DFT results

Within r²SCAN+rVV10, Cs<sub>2</sub>VAl<sub>2</sub>As<sub>4</sub> in P4<sub>2</sub>/mcm (remark: the magnetic order is undecided) is found to have a largest local moment of 1.06 μB, a magnetisation μ<sub>0M</sub> of 0.05 T, a magnitude of the spin polarisation P at the Fermi energy of 100 % and an energy gain of the FM state over the most stable alternative spin configuration of 1.5 meV per magnetic atom.
CsNi<sub>2</sub>Te<sub>2</sub> in I4/mmm was studied in DFT (r2SCAN) (remark: the magnetic order is undecided), where its largest local moment equals 0.71 μB, its magnetisation μ<sub>0M</sub> equals 0.14 T, its magnitude of the spin polarisation P at the Fermi energy equals 6 % and its energy gain of the FM state over the most stable alternative spin configuration equals 0.0 meV per magnetic atom.
Within DFT (r2SCAN), LaMnSiO in P4/nmm is found to have a largest local moment of 3.24 μB, a magnetisation μ<sub>0M</sub> of 0.00 T, a magnitude of the spin polarisation P at the Fermi energy of 0.0 % and an energy gain of the FM state over the most stable alternative spin configuration of -22 meV per magnetic atom.
V<sub>3</sub>AsCl<sub>3</sub> in R-3m was studied in r²SCAN+rVV10, where its largest local moment equals 2.48 μB and its magnetisation μ<sub>0M</sub> equals 0.00 T.
ReCoOsIr<sub>5</sub> in P4/nmm was studied in DFT (r2SCAN), where its largest local moment equals 2.09 μB, its magnetisation μ<sub>0M</sub> equals 0.00 T, its magnitude of the spin polarisation P at the Fermi energy equals 0.0 % and its energy gain of the FM state over the most stable alternative spin configuration equals -9.3 meV per magnetic atom.
potassium tetrachloridoferrate(III) in P2<sub>1</sub>/c was studied in r²SCAN+U+rVV10, where its largest local moment equals 4.00 μB, its magnetisation μ<sub>0M</sub> equals 0.00 T and its energy gain of the FM state over the most stable alternative spin configuration equals -69.8 meV per magnetic atom.
Within r²SCAN+U, NiMn2F6 in P2/m is found to have a largest local moment of 4.27 μB, a magnetisation μ<sub>0M</sub> of 0.80 T and an energy gain of the FM state over the most stable alternative spin configuration of -17.6 meV per magnetic atom.
ThMgAl in I4/mmm was studied in DFT (r2SCAN), where its largest local moment equals 0.11 μB, its magnetisation μ<sub>0M</sub> equals 0.05 T, its magnitude of the spin polarisation P at the Fermi energy equals 23 % and its energy gain of the FM state over the most stable alternative spin configuration equals 10 meV per magnetic atom.
NiPtCl<sub>6</sub> in R-3 was studied in DFT (PBE), where its largest local moment equals 1.36 μB, its magnetisation μ<sub>0M</sub> equals 0.00 T and its energy gain of the FM state over the most stable alternative spin configuration equals -3 meV per magnetic atom.
Cs<sub>4</sub>CrAgAs<sub>2</sub> in Imm2 was studied in DFT (r2SCAN), where its largest local moment equals 3.73 μB, its magnetisation μ<sub>0M</sub> equals 0.00 T and its energy gain of the FM state over the most stable alternative spin configuration equals -119 meV per magnetic atom.
Mn<sub>3</sub>RhPt<sub>4</sub> in I4/mmm was studied in DFT (r2SCAN) (remark: the magnetic order is undecided), where its largest local moment equals 4.14 μB, its magnetisation μ<sub>0M</sub> equals 0.36 T, its magnitude of the spin polarisation P at the Fermi energy equals 21 % and its energy gain of the FM state over the most stable alternative spin configuration equals -165 meV per magnetic atom.
MnCrI4 in P21212 was studied in r²SCAN+U+rVV10, where its largest local moment equals 4.57 μB, its magnetisation μ<sub>0M</sub> equals 0.00 T and its energy gain of the FM state over the most stable alternative spin configuration equals -8.7 meV per magnetic atom.